DFT results

[HSE06 hybrid DFT] F on O's site in amorphous In-Ga-Zn oxide (In:Ga:Zn = 2:3:1), at an O site originally bonded to Ga at 1.86 Å, Ga at 1.87 Å, In at 2.30 Å (remark: a learned potential made the glass; not checked against measurements; one site in one model; includes a lasting rearrangement of the glass): Fermi level, counted upwards from the conduction band minimum, at which the ion takes two electrons and parts into a neutral O vacancy and a distant ion (charge +1) = 0.63 eV
[PBEsol on rescaled r2SCAN geometries] hexagonal AlV₂C (space group P6₃/mmc, no. 194), Cl hopping between interstitial positions (remark: not checked against measurements): diffusion barrier in the (001) plane without zero-point correction = 1.64 eV, energy barrier to diffusion parallel to the (001) plane with zero-point vibrational energy from r2SCAN = 1.62 eV
[ωB97M-V//ωB97X-D3(BJ)] protolysis reaction RuF₅(g) + HN(CH₃)₂(g) → Ru(N(CH₃)₂)F₄(g) + HF(g): quartet-path Eckart tunneling coefficient at the highest TS at 100 °C = 1, quartet-path Eckart tunneling coefficient at the highest TS at 200 °C = 1, quartet-path Eckart tunneling coefficient at the highest TS at 300 °C = 1, quartet-path Eckart tunneling coefficient at the highest TS at 400 °C = 1
[LAK on r2SCAN geometries] non-crystalline In-Zn oxide of metal composition In:Zn = 2:1, H atom (neighbours In at 1.95 Å (which has 5 O), In at 2.05 Å (5 O); nearest O at 2.38 and 2.48 Å) at an O vacancy holding one H (charge -1; as H on metal; the missing O was bonded to 4 In; nearest metals In at 2.0 Å, In at 2.2 Å, In at 2.3 Å, In at 2.6 Å and Zn at 3.5 Å) (remark: such values missed their lab check, which had only other elements; a learned potential made the glass; it may ionize in a larger cell; metals trap two of the electrons, and in HSE06 such forms are almost never as stable as charge +1): ²H NMR quadrupolar coupling parameter C_Q = 0.042 MHz, EFG tensor asymmetry = 0.23
[HSE06 hybrid DFT] arsenic vacancy (V_As) close to the interface of indium-terminated InAs(001) with HfO₂, site 8.1 Å inside InAs from interface 1, where the upper (001) face of InAs, terminated by cations, meets HfO₂, with 4 In nearest neighbours (remark: one site in one model): net spin magnetic moment in charge state -1 = 0.00 Bohr magnetons, shortest In-In distance across the vacancy in charge state -1 = 3.11 Å
[r2SCAN meta-GGA] AlN, B atom occupying an Al lattice site complexed with a Ca atom occupying an Al lattice site, lowest-energy configuration for each charge state (remark: not checked against measurements): lowest principal elastic dipole moment at charge -1 and EF = Ev (positive sign: defect expands the lattice) = -4.3 eV, median eigenvalue of Pij for q = -1 and EF = Ev (positive = lattice expansion) = 8.4 eV, largest principal value of the elastic dipole tensor in charge state -1 with the Fermi level at the VBM (positive for lattice expansion) = 23.3 eV
[r2SCAN meta-GGA] non-crystalline In-Ga oxide of metal composition In:Ga = 2:1, O atom (bonded to 2 In and 1 Ga; 2.92 Å from the defect) at an O vacancy with one H 2.6 Å away (charge -1; as H on metal; the missing O was bonded to 3 In and 1 Ga; the metals nearest to the vacant site are In at 1.7 Å, Ga at 2.2 Å, In at 2.2 Å, Ga at 2.5 Å and Ga at 3.5 Å) (remark: such values missed their lab check; a learned potential made the glass; metals trap two of the electrons, and in HSE06 such forms are almost never as stable as charge +1): nuclear quadrupole coupling constant C_Q of ¹⁷O = 3.51 MHz, EFG tensor asymmetry = 0.79
[r2SCAN ΔSCF] HfO₂ (amorphous) contacted on both sides by Ti₃AlC(001), Al atom (bonded to 1 O at 1.85 Å and 6 Ti at 2.73 to 2.85 Å; bonded to the added O; 0.3 Å into the electrode from the electrode's outer plane) at interstitial O (1.2 Å outside the electrode's outer plane) in a stack (remark: atoms' shifts narrowly missed their lab check; one small model of the interface; includes a wider rearrangement of the stack; the stack's own moments are left out; the frozen core made Al's shifts 12% off in test molecules): Al 2p binding energy shift with respect to the average peak position within the electrode without the defect = 0.09 eV
[r2SCAN ΔSCF on r2SCAN+rVV10 geometries] adsorbate-free Mo(110), N atom (bonded to 2 C and W) of intact adsorbed W(NtBu)2(NMe2)2, adsorbed at a surface density of 0.65 × 10¹⁴ per cm² (remark: not checked against measurements; partly dissociated, with a bond stretched by over 18%; at best metastable, as a reacted form is lower): core-level N 1s binding-energy shift (relative to N bonded to 2 C and W in gaseous W(NtBu)2(NMe2)2, after adding the adsorbate-free surface's work function) = -0.60 eV, initial-state part of the N 1s shift (relative to N bonded to 2 C and W in gaseous W(NtBu)2(NMe2)2, after adding the adsorbate-free surface's work function) = 1.32 eV, final-state (screening) part of the N 1s shift (relative to N bonded to 2 C and W in gaseous W(NtBu)2(NMe2)2, after adding the adsorbate-free surface's work function) = -1.92 eV
[HSE06 hybrid DFT] •Al≡N3 dangling bond with the Al replaced by Mg, near the interface of Si₃N₄ on polar-face Al₀.₂₅Ga₀.₇₅N, within Al₀.₂₅Ga₀.₇₅N at 0.7 Å from interface 1, formed by Si₃N₄ and the metal-polar (0001) surface of Al₀.₂₅Ga₀.₇₅N (remark: one site in one model): net spin magnetic moment in charge state 0 = 0.00 Bohr magnetons, closest-neighbor bond length of the Mg atom, to N, charge state 0 = 1.993 Å, IAO charge of the Mg atom, charge state 0 = 1.62 e
[r2SCAN+rVV10] ZnTe, Rh atom occupying a Zn lattice site: Bader charge of the Rh atom in charge state 0 = 0.07 e, Bader charge of the Rh atom in charge state -1 = -0.08 e, Bader charge of the Rh atom in charge state -2 = -0.33 e
[r2SCAN+rVV10] a shorted capacitor of wurtzite Ga0.67Sc0.33N (0001) between Rh(111) electrodes, 8 cation planes thick, ordered alloy with zigzag chains of the rarer cation, fcc Rh strained to fit the film, abrupt single-domain model, planes counted from the interface that the polarization points away from (remark: not checked against measurements): g(EF) for cation layer 1 = 0.057 per eV per cation, g(EF) for cation layer 2 = 0.0051 per eV per cation, g(EF) for cation layer 3 = 0.00074 per eV per cation, g(EF) for cation layer 4 = 0.00015 per eV per cation, g(EF) for cation layer 5 = 0.00038 per eV per cation, g(EF) for cation layer 6 = 0.0023 per eV per cation